Computed values

Calculations on Ag2CdSnS4 (No. 6) with r2SCAN+rVV10 yield an E_form of -0.37 eV per atom. In experiments on Ag2CdSnS4 (phase not stated), the formation enthalpy is -383.3 kJ/mol, or -0.4966 eV/atom (298 K). Calculations on Hf2NiAl3 (R-3m) with PBEsol yield an E_form of -0.54 eV per atom. Calculations on W2MoS6 (Cmcm) with r2SCAN+D4 yield an E_form of -0.95 eV per atom. Calculations on Zn2Sn3Sb2O13 (No. 2) with r2SCAN yield an E_form of -1.69 eV per atom. With r2SCAN+rVV10, we obtain for Hf2O3Te (No. 14) an E_form of -3.08 eV per atom. With r2SCAN+U+rVV10, we obtain for copper(II) nitrate (No. 14) an E_form of -0.46 eV per atom. In experiments on Cu(NO3)2 (orthorhombic), the formation enthalpy is -302.9 kJ/mol. Calculations on RaCu2Te2 (No. 62) with r2SCAN+rVV10 yield an E_form of -0.81 eV per atom. With r2SCAN, we obtain for Mg8Ni7Ru2Rh7In8 (P-4m2) an E_form of -0.34 eV per atom.